Calculated properties

crystal  space group  system  theory  a-axis lattice constant [angstrom]  lattice constant c [angstrom]  density ρ [g/cm³]  average nearest-neighbor distance [angstrom]
MgZnO2  P3m1  P3m1 order with 25% unlike pairs  PBEsol  3.264  10.29  4.258  1.973